With HSE06, we obtain for the (0 1 0) face of intermetallic CoCuInBi (Pmc2₁) (11.0 Å film) a calculated energy band gap of 0.00 eV.
With PBEsol, we obtain for a neutral Al vacancy in CaPtZnAl2 (I4mm) (25-atom cell, from the pure elements) a formation energy of 1.91 eV.
With r²SCAN+rVV10, we obtain for a neutral lanthanum-on-ruthenium antisite in lanthanum nickel ruthenium germanide (LaNiRuGe₂) (I-4m2) (25-atom cell, from the pure elements) a formation energy of 2.07 eV.
Calculations on the (11-20) face of Li₆NCl₃ (P-3m1) (3.6 Å film) with PBEsol yield an ionisation energy of 3.12 eV.
With HSE06, we obtain for chlorine at the selenium position in silver zinc gallium selenide (AgZn₂GaSe₄) (I-42m) (1 in 16) (remark: doubtful: it includes the strain energy of another functional's geometry) a substitution energy of 1.27 eV.
With PBEsol, we obtain for Heusler Mn2VAl (Fm-3m) (remark: doubtful) a net magnetization of 0.49 Bohr magnetons per atom. Experiment gives it a saturation moment per atom of 0.5 μB (L2_1 Heusler).
Calculations on orthorhombic zinc tin nitride (Pna2₁) with PET-OMat-S (machine-learned potential) yield a ΔHf of -0.02 eV/atom.
Calculations on barium calcium bismuth oxide (Ba₂CaBiO₆) (R-3) with r²SCAN yield a D(E) averaged from about 0.4 eV below to about 0.4 eV above EF of 0.842 states/eV per atom.
Calculations on the (0 1 0) face of Sc₆GeSe₂S₃ (C2/m) (16.8 Å film) with LDA yield a D(E) averaged from about 0.2 eV below to about 0.2 eV above EF of 0.537 states/eV per atom.
With PBEsol, we obtain for a (001) surface slab of intermetallic NiCu₃ (about 13 Å thick ({10-10} on the underlying hexagonal axes), with Fe for the outermost Cu) an average nearest-neighbor distance ⟨dNN⟩ of 2.447 Å, a thickness d from the bottommost to the topmost atom of 11.28 Å and a nearest-neighbour distance from a substitution site to the rest of the slab of 2.401 Å.
With BEEF-vdW, we obtain for the (10-10) face of intermetallic LaCuGa (P-62m) (18.2 Å film) a D(E) averaged from about 0.2 eV below to about 0.2 eV above EF of 0.735 states/eV per atom.
With HSE06, we obtain for the (0 1 0) face of cesium potassium chloride (CsK₂Cl₃) (Immm) (13.1 Å film) an average nearest-neighbor distance ⟨dNN⟩ of 3.215 Å, a film thickness (nucleus to nucleus) of 10.37 Å and a minimum distance between any two atoms of 3.160 Å.
Calculations on a neutral indium interstitial in intermetallic La₃RhPt₂In₃ (P31m) (27-atom cell) with vdW-DF2 (remark: doubtful: a label or description may not fit the structure that was computed) yield a D(E) averaged from about 0.4 eV below to about 0.4 eV above EF of 0.621 states/eV per atom.
With HSE06, we obtain for Co substituting for Ni in SrNi2Zn3 (P6/mmm) (1 in 12) a D(E) averaged from about 0.4 eV below to about 0.4 eV above EF of 0.393 states/eV per atom.
With rev-vdW-DF2, we obtain for nitrogen at the selenium position in niobium selenide (Nb₅Se₄) (I4/m) (1 in 12) (remark: doubtful: it includes the strain energy of another functional's geometry) a substitution energy of 0.60 eV.
With r²SCAN, we obtain for the (1 1 0) face of intermetallic Sc₅Ag₄In (P4/mmm) (7.2 Å film) a vacuum work function of 3.66 eV.